amorphous InGaZnO4 (cooled at 270 K/ps), O atom (neighbours Ga at 1.87 Å (which has 4 O), Ga at 2.09 Å (5 O), Zn at 2.15 Å (4 O), Zn at 2.29 Å (5 O), In at 2.32 Å (6 O)), defect-free, quenched sample 4, rearranged to a lower form, 1 eV broadening, energy scale calibrated to ZnO's measured peak / r²SCAN with a full core hole (remark: such values missed their lab check; a learned potential made the glass) / onset of the O K-edge absorption (where the cross-section reaches 0.25 Mb): 532.44 eV / centroid of the O K-edge absorption (over 528 to 548 eV): 538.49 eV / peak energy of the O K-edge absorption (1st of 2 peaks): 534.5 eV / peak energy of the O K-edge absorption (2nd of 2 peaks): 538.3 eV